r²SCAN+D3(BJ) run on Si₂STe₃ (space group Cm, #8) finished: lattice constant a = 11.76 Å, lattice constant b = 6.163 Å, lattice constant c = 6.440 Å, density = 3.946 g/cm³, mean distance to the nearest neighbour = 2.334 Å, β of the conventional cell = 121.9 °
DFT-PBEsol run on MgZn₂Hg₃S₅Se (space group Cm, #8) finished: mean electron effective mass = 0.07 electron masses